First-principles data

SrRu2P2 (space group I4/mmm) | r2SCAN meta-GGA | electron-phonon resistivity at 300 K 23 uOhm cm
Al₃Pt₂ (space group P3̄m1, #164) | r2SCAN meta-GGA | electron-phonon resistivity at 300 K 6 uOhm cm
ZnPd₂Mg (space group P4/mmm, #123) | DFT (PBEsol) | electron-phonon resistivity at 300 K 4 uOhm cm
MgCu2-type Al₂Sc | r2SCAN meta-GGA | electron-phonon resistivity at 300 K 16 uOhm cm
Ni₂BaGe (space group P6₃/mmc, #194) | r2SCAN meta-GGA | electron-phonon resistivity at 300 K 21 uOhm cm
Nb2GaSb3 (space group P-4m2) | r2SCAN meta-GGA | electron-phonon resistivity at 300 K 55 uOhm cm
AlPtO₂ (space group R3̄m, #166) | r2SCAN meta-GGA | electron-phonon resistivity at 300 K 5 uOhm cm
Zr₃MgN₄ (space group Pm3̄m, #221) | DFT (PBEsol) | electron-phonon resistivity at 300 K 14 uOhm cm
L12 Pt₃Y | r2SCAN meta-GGA | electron-phonon resistivity at 300 K 14 uOhm cm
Pd₂RbAs₂ (space group C2/m, #12) | DFT (PBEsol) | electron-phonon resistivity at 300 K 45 uOhm cm
Pd₂ThSi₂ (space group I4/mmm, #139) | r2SCAN meta-GGA | electron-phonon resistivity at 300 K 18 uOhm cm
Cu2GeTe3 (space group Imm2) | DFT (PBEsol) | electron-phonon resistivity at 300 K 70 uOhm cm; vs experimental value: Cu2GeTe3 (phase not stated): resistivity = 256.4 μΩ cm (298 K, conductivity, metallic compound)
zirconium monophosphide (ZrP) (space group Fm3̄m, #225) | r2SCAN meta-GGA | electron-phonon resistivity at 300 K 27 uOhm cm
Ni₄Ho₃CaB₁₆ (space group I4mm, #107) | r2SCAN meta-GGA | electron-phonon resistivity at 300 K 38 uOhm cm
Sn₃IrBa (space group I4mm, #107) | r2SCAN meta-GGA | electron-phonon resistivity at 300 K 27 uOhm cm
BaAuGe (space group Fmm2) | r2SCAN meta-GGA | electron-phonon resistivity at 300 K 114 uOhm cm
Be₃Li₂Si (space group R3̄m, #166) | r2SCAN meta-GGA | electron-phonon resistivity at 300 K 9 uOhm cm
InCdCa₂ (space group Fm3̄m, #225) | r2SCAN meta-GGA | electron-phonon resistivity at 300 K 19 uOhm cm
Rh₂MgSi (space group Fm3̄m, #225) | r2SCAN meta-GGA | electron-phonon resistivity at 300 K 7 uOhm cm
Co₂HfB₂ (space group I4/mmm, #139) | DFT (PBEsol) | electron-phonon resistivity at 300 K 7 uOhm cm
Sc2H2S (space group P-3m1) | r2SCAN meta-GGA | electron-phonon resistivity at 300 K 15 uOhm cm
ScLiSi (space group P6̄2m, #189) | r2SCAN meta-GGA | electron-phonon resistivity at 300 K 45 uOhm cm
LiPt2Zn (space group P4/mmm) | r2SCAN meta-GGA | electron-phonon resistivity at 300 K 4 uOhm cm
Pd₂LaSi₂ (space group I4/mmm, #139) | r2SCAN meta-GGA | electron-phonon resistivity at 300 K 18 uOhm cm